Simulation summary

BaSrPt (space group F-43m), Pt-site Au, 1 in 8; r2SCAN; length of lattice vector a 7.561 angstrom; average distance from the dopant site to its 8 nearest neighbors 3.337 angstrom; volume change per atom 1.246 %
In8NAs7 (space group R3); PBEsol; V/N 23.8 Å^3/atom
ordered Y2Ge0.5Sn0.5Se (space group I-4m2), neutral antisite Se on the Ge sublattice, 32-atom cell, from the pure elements; r2SCAN; defect formation enthalpy ΔH_f -2.28 eV
MgIrP (space group Pnma), Zn substituting for Mg, 1 in 8; HSE06; ΔE_sub 1.21 eV
AgHg2InSe3S (space group Cm); PET-MAD-S 1.6 (machine-learned potential); formation energy from the elements -0.39 eV per atom
NbCoGe (space group Pnma); vdW-DF2; electronic DOS in a window of about ±0.4 eV centered on the Fermi energy 0.621 states/eV per atom
La2Pd6P (space group R-3m), (0001) surface, 5.7 Å film; r²SCAN+SOC; electronic DOS in a window of about ±0.2 eV centered on the Fermi energy 0.473 states/eV per atom
Nb2Fe (space group I4/mcm), (100) facet, 12.0 Å film; LDA; work function Φ 3.61 eV
Al5N4P (space group I-4m2), neutral N self-interstitial, 50-atom cell, from the pure elements; GAM (remark: doubtful: it includes the strain energy of another functional's geometry); defect formation enthalpy ΔH_f 0.34 eV
Ta4SnC2As (space group P-6m2), Ta-site Zr (site 1 of 2), 1 in 16; HSE06; ΔE_sub -0.95 eV
MgSnP (space group R-3m), (0001) facet, 9.1 Å film; MGGAC; computed E_gap 0.93 eV
YbNi2Si2 (space group I4/mmm), (100) surface, 7.8 Å film; MS1; work function Φ 4.13 eV
CoCu3In6 (space group P3m1), (11-20) surface, 8.9 Å film; r²SCAN+rVV10 (remark: doubtful: it includes the strain energy of another functional's geometry); specific surface energy 0.98 J/m²
Ti3MoRu2 (space group P4/mmm), (110) facet, 8.7 Å film; r²SCAN+SOC; specific surface energy 2.67 J/m²
WMo2S5Te (space group Cm), sheet, 3 layers; rVV10 (remark: doubtful); work function Φ 3.87 eV
Zr3Ti3Sn2Pb (space group P-62m); PET-OMat-S (machine-learned potential); V/N 21.4 Å^3/atom